{"compound": "OH-terminated m-HfO2(-111) (terminal OH: 2.3 nm⁻², bridging OH: 2.3 nm⁻²)", "system": "Hf atom (bonded to 4 N, and to O of the surface) of intact adsorbed Hf(NEt2)4, surface coverage 0.57 nm⁻²", "method": "PBEsol ΔSCF on r2SCAN+rVV10 geometries", "remark": "its lab check passed, but had no case like this; its calibration, in a metal, may not carry over; at best metastable, as a reacted form is lower; less sure for a transition metal in a compound", "E_B(Hf 4f7/2) (adsorbate-free surface E_vac = 0, calibrated to one experimental line) [eV]": 19.59}